DFT results

amorphous SiO2 surface of 4.1 OH/nm² carrying the O-MoOF3* product of the MoOF4 step O-H* + MoOF4 → O-MoOF3* + HF, reaction MoOF3* + H2 → MoHOF2* + HF, in-plane cell area 1.45 nm², pressure of the gas 10 Pa; transition-state theory on optB88-vdW//r2SCAN+rVV10 (remark: not checked against measurements; one patch of a glass that a learned potential made; the slab has a lower form); lg(r_net / s⁻¹) per site, competing pathways excluded, T = 150 °C -18.2; lg(r_net / s⁻¹) per site, competing pathways excluded, T = 250 °C -14.3; lg(r_net / s⁻¹) per site, competing pathways excluded, T = 350 °C -11.6; lg(r_net / s⁻¹) per site, competing pathways excluded, T = 450 °C -9.7